Calculated properties

With PBEsol, we obtain for a (0 0 1)-oriented surface of tetragonal VCuAl (P4/nmm, tetragonal) (8.4 Å thick film) a work function of 4.6 eV.